We ran DFT (PBEsol) on WSTe (P63mc) and found that its calculated band gap is 0.6 eV. We ran r2SCAN meta-GGA on TaNbPt4 (P-3m1) and found that its volume is 16 Å³/atom. We ran DFT-LDA on C16H11ClO (P1) (remark: doubtful: it includes the strain energy of another functional's geometry) and found that its formation energy is -0.1 eV/atom. We ran r2SCAN meta-GGA on Cu2CdSnSe3Te (No. 8) and found that its lattice constant a is 8.442 Å, its lattice constant b is 8.409 Å, its lattice constant c is 7.181 Å, its density is 5.782 g/cm³ and its mean distance to the nearest neighbour is 2.496 Å.